Relaxed structures from a DFT study of interstitial Cu at the P core of the 90° Shockley partial in InP (F-43m)

They can include metastable forms and reference structures, such as a clean host or a free molecule. Learned potentials proposed many of the starting structures, and made any amorphous part.

The defect in the dipole's cell (CuIn288P288, net moment 1 μB), relaxed in r2SCAN:
577
Lattice="20.4103 -20.5032 0.021 22.9027 20.5032 -0.0398 0 0 16.707" pbc="T T T"
P 11.415 -10.667 0.019
In 21.083 -9.836 0.004
P 21.121 -7.277 0.007
P 28.303 -7.269 0.003
In 8.95 -6.366 0.014
In 23.53 -6.427 0.004
In 30.702 -6.435 0.017
P 23.65 -3.87 0.007
P 30.775 -3.87 -0.002
P 37.697 -3.934 -0.01
P 8.849 -3.812 0.013
In 3.964 -2.978 0.002
In 18.916 -2.994 -0.001
In 26.043 -2.999 -0.004
P 19.337 -0.459 -0.008
P 26.508 -0.463 0.023
In 8.182 0.405 0.034
P 36.876 2.937 -0.015
P 22.065 2.987 -0.003
P 29.385 2.995 -0.012
In 17.373 3.895 -0.001
In 24.474 3.883 -0.008
P 17.441 6.438 0.006
P 24.596 6.432 -0.003
P 31.885 6.362 0.032
In 19.83 7.279 -0.002
In 27.02 7.272 0.004
In 34.307 7.254 -0.014
P 12.647 9.787 -0.015
P 19.842 9.829 0.001
P 27.052 9.831 -0.006
In 15.042 10.618 0.029
In 22.235 10.694 -0.012
In 29.473 10.687 0.003
P 29.439 13.248 -0.018
P 22.183 13.251 -0.022
In 17.391 14.022 -0.01
In 24.587 14.106 -0.026
P 3.533 -0.441 0.063
In 31.861 3.782 0.098
P 15.009 13.165 0.077
In 14.536 0.59 0.198
In 33.175 -3.091 0.255
P 33.896 -0.612 0.854
In 12.048 0.594 1.467
P 35.967 -0.628 1.727
P 12.748 -3.721 1.93
In 12.669 -6.299 2.03
Cu 27.66 -0.502 2.028
P 29.991 -0.493 1.98
In 40.862 0.448 2.034
In 25.136 0.521 2.038
P 11.421 3.038 2.016
In 6.753 3.894 2.032
In 9.063 7.278 2.031
P 20.843 16.638 2.049
In 23.228 17.509 2.044
P 22.851 20.056 2.043
P 17.625 -17.508 2.082
In 20.035 -16.649 2.091
P 19.911 -14.096 2.091
P 27.08 -14.062 2.068
In 15.029 -13.268 2.095
In 22.318 -13.246 2.092
P 15.032 -10.69 2.092
P 22.282 -10.689 2.09
P 29.447 -10.683 2.079
In 31.858 -9.905 2.087
In 10.213 -9.763 2.112
In 17.459 -9.831 2.096
In 24.683 -9.831 2.092
P 31.843 -7.366 2.088
P 17.506 -7.265 2.102
P 24.715 -7.276 2.091
P 10.228 -7.177 2.101
In 19.931 -6.418 2.098
In 27.118 -6.441 2.089
P 20.068 -3.858 2.108
P 27.213 -3.879 2.079
P 5.222 -3.815 2.102
In 29.626 -3.067 2.086
In 36.508 -3.137 2.083
In 22.489 -3.003 2.096
In 7.645 -2.913 2.139
In 15.272 -2.932 2.063
P 15.895 -0.446 2.121
P 22.796 -0.446 2.103
In 4.783 0.43 2.129
In 18.264 0.421 2.114
P 4.389 2.976 2.069
P 18.502 2.976 2.088
P 25.673 3.02 2.085
In 35.548 3.724 2.069
In 28.15 3.827 2.08
In 13.784 3.937 2.05
In 20.891 3.852 2.092
P 35.505 6.32 2.064
P 21.004 6.408 2.089
P 28.232 6.397 2.092
P 13.839 6.471 2.083
In 30.672 7.239 2.123
In 16.244 7.255 2.095
In 23.399 7.287 2.088
P 16.247 9.8 2.112
P 23.435 9.844 2.081
P 30.703 9.821 2.093
In 18.635 10.657 2.091
In 25.846 10.703 2.081
P 18.588 13.209 2.086
P 25.811 13.263 2.068
In 20.972 14.083 2.07
In 28.228 14.13 2.073
In 34.226 -6.55 2.208
P 33.03 2.893 2.24
P 7.236 -0.376 2.253
P 34.164 -4.011 2.374
In 32.339 0.429 2.634
P 12.314 -0.421 3.857
P 39.573 -0.439 4.042
In 37.095 0.427 3.963
In 11.64 -2.885 4.09
P 26.458 -0.444 4.098
In 1.139 0.433 4.148
P 14.92 2.968 4.124
P 36.852 2.97 4.137
P 7.872 3.104 4.143
In 39.291 3.838 4.123
In 10.263 3.938 4.115
P 10.254 6.48 4.122
P 24.44 16.648 4.136
In 19.639 17.524 4.12
P 21.227 -17.52 4.177
In 23.628 -16.662 4.182
P 16.275 -14.106 4.177
P 23.505 -14.109 4.18
In 25.9 -13.256 4.175
In 18.696 -13.25 4.178
P 11.419 -10.675 4.193
P 18.674 -10.69 4.178
P 25.853 -10.703 4.179
In 28.25 -9.88 4.174
In 13.833 -9.767 4.172
In 21.088 -9.838 4.179
P 21.134 -7.279 4.179
P 28.248 -7.337 4.181
P 13.856 -7.184 4.153
In 30.662 -6.604 4.184
In 16.305 -6.37 4.187
In 23.54 -6.418 4.178
In 9.029 -6.235 4.192
P 30.639 -4.077 4.165
P 23.673 -3.858 4.177
P 37.704 -3.906 4.181
P 16.418 -3.807 4.198
P 9.064 -3.63 4.198
In 3.941 -2.99 4.181
In 18.88 -2.974 4.195
In 26.078 -3.011 4.173
P 3.541 -0.448 4.174
In 14.709 0.397 4.2
In 21.72 0.448 4.237
In 28.907 0.501 4.178
P 22.073 2.991 4.183
P 29.367 3.004 4.204
In 17.308 3.823 4.17
In 24.481 3.886 4.179
P 17.409 6.381 4.181
P 24.608 6.44 4.177
P 31.881 6.368 4.239
In 19.801 7.246 4.177
In 34.313 7.244 4.16
In 12.652 7.284 4.171
In 27.03 7.294 4.173
P 12.64 9.824 4.174
P 19.829 9.801 4.175
P 27.078 9.86 4.167
In 15.051 10.606 4.206
In 22.222 10.677 4.171
In 29.501 10.738 4.171
P 15.029 13.145 4.249
P 22.176 13.233 4.159
P 29.508 13.318 4.156
In 17.394 14.041 4.176
In 24.577 14.094 4.154
P 19.312 -0.438 4.261
In 31.876 3.795 4.33
In 8.358 0.587 4.382
In 32.935 -3.142 4.454
P 32.269 -0.649 5.101
In 10.841 0.587 5.655
P 30.225 -0.653 6.002
P 36.15 -0.504 6.106
In 40.823 0.432 6.136
In 29.587 -3.146 6.244
P 11.428 3.036 6.179
In 13.818 3.854 6.227
P 13.833 6.41 6.241
P 35.558 6.406 6.249
In 9.065 7.273 6.224
P 25.802 13.246 6.242
In 20.973 14.092 6.242
In 28.217 14.107 6.239
P 20.838 16.651 6.212
In 23.225 17.523 6.22
P 22.852 20.072 6.188
P 17.601 -17.519 6.255
In 20.019 -16.663 6.263
P 19.901 -14.105 6.269
P 27.08 -14.068 6.277
In 22.311 -13.254 6.269
In 15.073 -13.222 6.266
P 15.052 -10.656 6.255
P 22.276 -10.695 6.27
P 29.449 -10.683 6.266
In 31.854 -9.883 6.289
In 10.217 -9.762 6.28
In 17.479 -9.816 6.265
In 24.675 -9.834 6.264
P 17.528 -7.256 6.26
P 24.706 -7.279 6.27
P 31.845 -7.342 6.298
P 10.229 -7.177 6.278
In 27.109 -6.456 6.271
In 19.952 -6.408 6.268
In 12.669 -6.3 6.266
P 20.103 -3.851 6.264
P 27.189 -3.897 6.273
P 5.201 -3.844 6.261
P 12.736 -3.717 6.273
In 36.513 -3.054 6.254
In 22.526 -2.983 6.272
In 7.612 -2.921 6.264
In 15.239 -2.916 6.31
P 6.991 -0.434 6.316
P 22.965 -0.442 6.268
In 4.624 0.424 6.297
In 18.093 0.431 6.338
In 25.366 0.478 6.265
P 4.38 2.982 6.258
P 18.478 2.974 6.267
P 25.694 3.015 6.258
In 20.88 3.845 6.268
In 35.645 3.845 6.269
In 6.754 3.885 6.259
In 28.131 3.881 6.275
P 20.996 6.403 6.267
P 28.231 6.434 6.271
In 16.229 7.235 6.27
In 23.397 7.275 6.267
In 30.666 7.278 6.306
P 16.244 9.783 6.289
P 23.432 9.832 6.26
P 30.7 9.848 6.268
In 18.634 10.643 6.262
In 25.843 10.688 6.256
P 18.596 13.194 6.253
In 34.239 -6.542 6.352
P 15.639 -0.378 6.431
P 33.226 2.939 6.419
P 34.198 -3.998 6.45
In 33.872 0.461 6.774
P 10.571 -0.436 8.032
In 29.137 0.441 8.248
In 37.372 0.401 8.151
In 25.893 -13.203 8.349
P 13.894 -7.229 8.329
P 37.705 -3.938 8.326
In 11.267 -2.903 8.263
P 39.756 -0.456 8.27
P 26.652 -0.433 8.269
In 21.784 0.436 8.348
P 36.881 2.933 8.336
P 7.929 2.98 8.325
P 29.397 2.983 8.324
P 14.998 3.104 8.341
In 10.289 3.892 8.278
In 39.293 3.852 8.318
P 10.251 6.439 8.305
In 12.653 7.245 8.329
In 34.31 7.255 8.342
P 12.646 9.787 8.342
In 22.234 10.696 8.347
P 29.439 13.25 8.338
P 22.182 13.252 8.335
In 17.395 14.017 8.337
In 24.586 14.108 8.33
P 24.454 16.663 8.31
In 19.646 17.491 8.308
P 21.216 -17.522 8.355
In 23.613 -16.659 8.361
P 16.281 -14.092 8.358
P 23.509 -14.1 8.358
In 18.701 -13.239 8.36
P 11.418 -10.665 8.373
P 18.675 -10.677 8.359
P 25.872 -10.653 8.354
In 13.844 -9.798 8.352
In 21.091 -9.825 8.359
In 28.276 -9.82 8.351
P 21.138 -7.264 8.361
P 28.303 -7.264 8.361
In 8.95 -6.365 8.369
In 16.335 -6.396 8.354
In 23.547 -6.402 8.362
In 30.707 -6.438 8.379
P 30.784 -3.872 8.367
P 8.849 -3.811 8.369
P 16.485 -3.843 8.351
P 23.699 -3.839 8.36
In 3.963 -2.978 8.357
In 18.93 -2.987 8.361
In 26.108 -2.964 8.363
P 19.375 -0.454 8.353
P 3.532 -0.441 8.418
In 1.108 0.427 8.352
In 8.182 0.405 8.389
P 22.075 2.986 8.353
In 17.372 3.9 8.359
In 24.49 3.861 8.358
P 17.439 6.442 8.362
P 24.601 6.417 8.354
P 31.885 6.366 8.385
In 19.828 7.283 8.357
In 27.019 7.274 8.366
P 19.84 9.832 8.357
P 27.052 9.832 8.351
In 15.044 10.608 8.376
In 29.472 10.688 8.361
P 15.015 13.153 8.417
In 31.877 3.788 8.456
In 33.194 -3.101 8.604
In 14.535 0.594 8.563
P 33.962 -0.632 9.174
In 12.046 0.595 9.823
P 36.016 -0.642 10.066
P 12.752 -3.719 10.283
P 17.622 -17.508 10.437
In 20.033 -16.648 10.445
P 19.912 -14.094 10.445
P 27.08 -14.061 10.422
In 15.032 -13.264 10.448
In 22.319 -13.241 10.445
P 15.038 -10.685 10.446
P 22.287 -10.684 10.444
P 29.445 -10.68 10.435
In 31.855 -9.902 10.444
In 17.465 -9.824 10.449
In 24.687 -9.82 10.446
P 24.726 -7.263 10.446
In 27.125 -6.412 10.447
In 12.672 -6.297 10.383
P 27.244 -3.852 10.446
In 36.532 -3.153 10.428
In 22.529 -2.971 10.447
In 15.277 -2.928 10.415
P 30.086 -0.489 10.386
P 22.967 -0.431 10.431
In 25.415 0.439 10.383
In 40.851 0.447 10.385
P 4.389 2.976 10.424
P 11.42 3.039 10.37
P 18.509 2.978 10.443
P 25.718 2.989 10.43
In 35.546 3.726 10.42
In 20.901 3.85 10.448
In 28.173 3.823 10.448
In 6.752 3.895 10.386
In 13.782 3.94 10.404
P 35.512 6.322 10.416
P 21.005 6.407 10.444
P 28.246 6.392 10.441
P 13.838 6.473 10.438
In 9.062 7.28 10.386
In 23.405 7.277 10.444
P 23.436 9.837 10.436
P 30.707 9.821 10.447
In 18.632 10.66 10.445
In 25.844 10.703 10.437
P 18.585 13.212 10.44
P 25.809 13.263 10.423
In 20.969 14.086 10.425
In 28.226 14.129 10.428
P 20.838 16.641 10.403
In 23.224 17.511 10.398
P 22.843 20.057 10.396
In 10.216 -9.761 10.467
P 31.843 -7.365 10.451
P 17.519 -7.258 10.456
P 10.231 -7.176 10.455
In 34.235 -6.575 10.55
In 19.945 -6.406 10.452
P 5.22 -3.815 10.457
P 20.103 -3.845 10.458
In 29.65 -3.029 10.464
In 7.643 -2.913 10.494
P 15.909 -0.443 10.474
In 4.78 0.43 10.484
In 18.284 0.421 10.468
In 30.681 7.24 10.484
In 16.242 7.259 10.45
P 16.244 9.803 10.467
P 7.234 -0.376 10.607
P 33.044 2.893 10.579
P 34.198 -4.046 10.697
In 32.441 0.402 10.939
P 12.314 -0.421 12.21
In 37.082 0.419 12.326
In 11.64 -2.885 12.442
P 39.566 -0.439 12.398
P 21.226 -17.519 12.531
In 23.627 -16.66 12.536
P 16.275 -14.108 12.53
P 23.506 -14.106 12.533
In 18.696 -13.25 12.532
In 25.901 -13.25 12.528
P 11.421 -10.68 12.546
P 18.677 -10.689 12.532
P 25.856 -10.697 12.531
In 28.252 -9.864 12.527
In 13.833 -9.768 12.524
In 21.091 -9.834 12.533
P 21.143 -7.274 12.533
P 28.254 -7.321 12.535
P 13.859 -7.184 12.505
In 30.664 -6.567 12.543
In 16.309 -6.367 12.538
In 23.548 -6.404 12.533
In 9.029 -6.236 12.545
P 30.675 -4.047 12.536
P 37.704 -3.908 12.544
P 16.428 -3.804 12.546
P 23.697 -3.847 12.532
In 3.937 -2.989 12.535
In 18.894 -2.969 12.535
In 26.105 -2.983 12.539
P 3.535 -0.447 12.527
P 26.494 -0.437 12.526
In 1.131 0.433 12.503
In 14.71 0.398 12.546
In 21.796 0.431 12.543
In 28.909 0.404 12.472
P 14.92 2.97 12.476
P 22.093 2.982 12.53
P 36.844 2.964 12.491
P 7.872 3.104 12.496
In 17.308 3.827 12.52
In 39.283 3.834 12.478
In 10.262 3.938 12.469
In 24.511 3.853 12.522
P 17.407 6.385 12.535
P 24.619 6.416 12.525
P 10.254 6.48 12.476
In 19.8 7.247 12.529
In 34.31 7.235 12.513
In 12.651 7.286 12.526
In 27.037 7.285 12.522
P 12.64 9.824 12.529
P 19.826 9.803 12.529
P 27.079 9.853 12.517
In 22.22 10.678 12.522
In 29.502 10.735 12.525
P 22.172 13.234 12.512
P 29.508 13.315 12.509
In 17.391 14.041 12.533
In 24.574 14.095 12.508
P 24.436 16.649 12.491
In 19.636 17.525 12.478
P 9.063 -3.63 12.551
P 19.365 -0.438 12.597
P 29.364 2.946 12.554
P 31.883 6.345 12.591
In 15.05 10.608 12.564
P 15.026 13.145 12.609
In 8.358 0.586 12.735
In 31.858 3.76 12.674
In 33.002 -3.131 12.761
P 32.418 -0.672 13.304
In 10.842 0.587 14.009
P 30.331 -0.582 14.344
P 36.176 -0.502 14.495
In 40.81 0.429 14.496
P 11.428 3.036 14.531
P 22.844 20.073 14.544
P 17.597 -17.52 14.61
In 20.016 -16.664 14.617
P 19.901 -14.106 14.622
P 27.08 -14.067 14.629
In 22.311 -13.252 14.622
In 15.068 -13.227 14.618
P 15.05 -10.66 14.608
P 22.279 -10.692 14.623
P 29.449 -10.681 14.616
In 31.853 -9.877 14.642
In 10.217 -9.765 14.631
In 17.476 -9.819 14.617
In 24.679 -9.827 14.616
P 17.525 -7.259 14.612
P 24.716 -7.271 14.623
P 31.846 -7.338 14.649
P 10.229 -7.179 14.63
In 19.949 -6.411 14.617
In 27.118 -6.427 14.624
In 12.669 -6.301 14.617
P 20.096 -3.854 14.613
P 27.222 -3.87 14.636
P 5.201 -3.845 14.613
P 12.737 -3.718 14.623
In 36.51 -3.053 14.62
In 22.518 -2.987 14.614
In 29.614 -3.033 14.589
In 7.612 -2.921 14.617
P 22.957 -0.446 14.635
In 4.623 0.424 14.648
In 25.354 0.482 14.611
P 4.38 2.982 14.61
P 18.481 2.972 14.613
P 25.704 3.015 14.631
In 20.884 3.839 14.606
In 35.627 3.834 14.623
In 6.754 3.886 14.612
In 13.819 3.853 14.579
In 28.152 3.869 14.617
P 13.833 6.41 14.595
P 20.999 6.399 14.614
P 28.234 6.427 14.619
P 35.554 6.397 14.603
In 16.228 7.239 14.626
In 9.064 7.275 14.577
In 23.4 7.271 14.605
P 16.242 9.787 14.648
P 23.432 9.829 14.607
P 30.702 9.841 14.62
In 18.632 10.645 14.617
In 25.844 10.684 14.605
P 18.591 13.197 14.612
P 25.802 13.243 14.593
In 20.969 14.094 14.596
In 28.216 14.106 14.591
P 20.832 16.653 14.571
In 23.22 17.523 14.576
In 34.238 -6.531 14.713
In 15.241 -2.915 14.655
P 6.99 -0.434 14.668
In 18.104 0.428 14.66
In 30.669 7.268 14.653
P 34.194 -3.992 14.812
P 15.647 -0.379 14.771
P 33.211 2.92 14.774
In 33.865 0.432 15.089
P 10.571 -0.437 16.384
In 29.103 0.45 16.408
In 37.367 0.406 16.538
In 11.267 -2.904 16.614
P 39.752 -0.456 16.639
In 10.29 3.892 16.631
P 21.216 -17.523 16.707
In 23.613 -16.66 16.714
P 16.277 -14.093 16.712
P 23.509 -14.101 16.711
In 18.698 -13.243 16.713
In 25.892 -13.205 16.702
P 18.668 -10.683 16.712
P 25.871 -10.655 16.706
In 13.841 -9.801 16.704
In 28.276 -9.824 16.701
P 13.89 -7.232 16.681
In 16.329 -6.4 16.705
P 16.474 -3.847 16.702
In 1.109 0.426 16.703
In 21.728 0.444 16.673
P 7.93 2.981 16.677
P 14.999 3.102 16.692
In 39.29 3.852 16.672
P 10.252 6.439 16.657
In 12.654 7.245 16.681
P 24.455 16.661 16.662
In 19.64 17.491 16.67
